{"compound": "LiCd5Ag6Sn4", "space_group": "Fmm2", "method": "PBE", "Cd–neighbour distance averaged over the 12 closest atoms [angstrom]": 3.135}